Q: What does vdW-DF-C09 give for molybdenum diarsenide in C2/m, No. 12 (started as C2) (remark: doubtful: it includes the strain energy of another functional's geometry)?
A: The ΔEf is -0.22 eV/atom.

Q: What does MACE-MPA-0 (machine-learned potential) give for In4Co in I4/mmm, No. 139?
A: The ΔEf is 0.06 eV/atom.

Task: estimate the DFT-r2SCAN result for VZrSb in I4/mmm, No. 139.
Answer: ΔEf -0.54 eV/atom

Q: What does DFT-r2SCAN give for Al2CuAgO4 in P-6m2, No. 187?
A: The ΔEf is -2.28 eV/atom.